crystal, symmetry, method, result
monoclinic AgZn4Ga, "C2/c, No. 15", r²SCAN, "electrons per atom (filled shells, Ag 4d) 9.8; band centre from the Fermi level (filled shells, Ag 4d) -5.58 eV; electrons per atom (filled shells, Zn 3d) 10; band centre from the Fermi level (filled shells, Zn 3d) -7.83 eV; electrons per atom (filled shells, Ga 4s) 1.6; band centre from the Fermi level (filled shells, Ga 4s) -6.65 eV"
triclinic C24H10Cr2F4O10P2, "P-1, No. 2", r²SCAN+rVV10, "electrons per atom (filled shells, P 3p) 2.7; band centre from the valence band top (filled shells, P 3p) -4.06 eV; electrons per atom (filled shells, O 2p) 4.4; band centre from the valence band top (filled shells, O 2p) -6.07 eV; electrons per atom (filled shells, F 2p) 5.1; band centre from the valence band top (filled shells, F 2p) -6.34 eV"